Calculated properties

Formula	Symmetry	System	measured	Theory	Computed band gap E_g [eV]
Cs₂PdICl₅	#107	-	-	HSE06 hybrid DFT	1.28
SrTeS₂	#113	start: r²SCAN	-	GW (G0W0 from r2SCAN)	2.26
K₃Cu₃P₂	#166	-	-	HSE06 hybrid DFT	2.07
CsBr₃ (caesium tribromide)	#62	-	-	HSE06 hybrid DFT	3.27
CsPbSb	#44	-	-	r2SCAN+rVV10	0.63
K₂NaBP₂	#12	-	-	r2SCAN+rVV10	2.11
Zn₄In₂O₇	#194	-	-	G0W0 with spin-orbit coupling	2.58
BaZrO₃ (barium zirconium oxide)	#74	-	BaZrO3 (cubic perovskite, Pm-3m): band gap 5.3 eV	r2SCAN meta-GGA	3.74